Computed values

According to MS0, VWIrAu (Pmmm, no. 47) has a V/N of 14.5 Å^3/atom.